Task: estimate the r2SCAN+rVV10 result for the reconstructed hydroxylated (0001) surface of hexagonal La₂O₃, carrying OH groups, following adsorption of 3.3 HCl per nm² (cell area 1.20 nm²) (remark: a rebuilt layer, which a real surface needn't reach; from a provisional projection).
Answer: average O-La back-bond ICOHP before surface modification (bonds that stay intact, surface O that receives 1 added H) -3.77 eV